Crystal	Space group	Case	Theory	Remark	Result
SrInClBr2	P21/m	(010) surface, 14.1 Å film	HSE	-	electron affinity 2.0 eV
orthorhombic Ba₃Au	Cmcm	-	HSE	doubtful: it includes the strain energy of another functional's geometry	energy of formation -0.4 eV/atom
tetragonal BeCuS₂	P4̄m2	-	r²SCAN	-	density 3.599 g/cm³; mean distance to the nearest neighbour 2.140 Å; mean distance from Be to its 4 nearest neighbours 2.103 Å; mean distance from Cu to its 4 nearest neighbours 2.252 Å
hexagonal Nb₆CN₅	P6̄m2	bismuth dopant on a niobium site (Bi_{Nb}) (site 1 of 3), 1-in-24 replacement	GGA-PBEsol	-	density of states within about 0.4 eV of the Fermi level 0.297 states/eV per atom
monoclinic Y₈Zn₂In	C2/m	(110) face, film thickness 14.4 Å	r²SCAN	-	surface energy 1.1 J/m2
VRh2	Pnma	(010) surface, 8.1 Å film	r²SCAN	-	work function 4.8 eV
monoclinic Pb₃S₂Br₂	C2/m	(110) face, film thickness 8.0 Å	HSE	-	calculated band gap 2.9 eV
GeO	Pca21	H substituting for O, 1 in 16	LC-ωPBE	doubtful	calculated widest gap near the Fermi level 5.610 eV
tetragonal KAuC₂	P4/mmm	-	BEEF-vdW	-	volume 25 Å³/atom
trigonal Hf₃TaSe₈	P3̄m1	neutral vacancy on the hafnium sublattice (V_{Hf}) (site 2 of 2), supercell size: 36 atoms	optB88-vdW	-	density of states within about 0.4 eV of the Fermi level 0.446 states/eV per atom
HfTa3C3	R3m	-	r²SCAN	-	lattice constant a 6.318 Å; lattice constant c 30.79 Å
monoclinic IrCu₂In₃	C2/m	-	PET-OMat-S (machine-learned potential)	-	volume 17 Å³/atom